Calculated properties

Within r2SCAN, Ba2CaN2 (I4/mmm) is found to have a cell volume per atom of 26 Å3/atom. orthorhombic ordered Si₀.₅Sn₀.₅ (No. 58) was studied in r2SCAN, where its cell volume per atom equals 27 Å3/atom.